Simulation summary

Compound & Space group & Theory & Average electron effective mass [m_e] \\
\hline
GdHTe & No. 187 & DFT-r2SCAN & 2.20 \\
Rb2Cu2CrS4 & P42/mcm & DFT-r2SCAN & 0.87 \\